First-principles data

compound; space group; case; functional; remark; result
fully strained Si0.5Ge0.5 on Si(001); -; "Ge atom (bonded to 1 Si at 2.41 Å and 2 Ge at 2.45 to 2.52 Å; 2.1 Å from the defect's centre; 6.2 Å into the Si0.5Ge0.5 from the interface) at a Si vacancy (charge -1; spin moment 1 μB; 4.9 Å into the Si0.5Ge0.5 from the interface) in a stack"; PBEsol ΔSCF on HSE06 geometries; "atoms' shifts narrowly missed their lab check; one small model of the interface; the mean of any spin-split line"; core-level Ge 2p binding-energy shift (relative to the same atom without the defect) -0.66 eV
rutile GeO2; -; scandium on the germanium site (Sc_Ge), charge -1, atom: Ge with 6 O at 1.84 to 1.93 Å, 2.9 Å from the defect; PBEsol ΔSCF on r2SCAN geometries; such values missed their lab check; core-level Ge 2p binding-energy shift (relative to the perfect crystal) -0.49 eV
monoclinic ZrO2; -; germanium on the zirconium site paired with titanium on the zirconium site (Ge_Zr–Ti_Zr), charge 0, atom: Ge with 6 O at 1.87 to 2.26 Å, part of the defect; PBEsol ΔSCF on r2SCAN geometries; such values missed their lab check; core-level Ge 2p binding-energy shift (relative to Ge on Zr's site at charge 0) -0.07 eV
hexagonal La2O3; P-3m1; Ge on La's site next to Zr on La's site, charge +2, atom: Ge with 4 O at 1.76 to 1.81 Å, part of the defect; r2SCAN ΔSCF; such values missed their lab check; "core-level Ge 2p binding-energy shift (relative to Ge on La's site at charge +1) 0.02 eV; initial-state part of the Ge 2p shift (relative to Ge on La's site at charge +1) 0.02 eV; final-state (screening) part of the Ge 2p shift (relative to Ge on La's site at charge +1) 0.00 eV"
diamond-cubic Ge; -; substitutional silicon paired with substitutional silicon (Si_Ge–Si_Ge), at the measured lattice, charge 0, atom: Ge with 1 Si at 2.41 Å and 3 Ge at 2.45 to 2.46 Å, 2.4 Å from the defect; HSE06 ΔSCF on r2SCAN geometries; "such values missed their lab check; one k-point can split like atoms by about 0.3 eV"; core-level Ge 2p binding-energy shift (relative to the perfect crystal) 0.01 eV
alpha-GaN; -; aluminum on the gallium site paired with germanium on the gallium site (Al_Ga–Ge_Ga), charge +1, atom: Ge with 4 N at 1.88 to 1.89 Å, part of the defect; r2SCAN ΔSCF; such values missed their lab check; "core-level Ge 2p binding-energy shift (relative to Ge on Ga's site at charge +1) 0.00 eV; initial-state part of the Ge 2p shift (relative to Ge on Ga's site at charge +1) -0.01 eV; final-state (screening) part of the Ge 2p shift (relative to Ge on Ga's site at charge +1) 0.01 eV"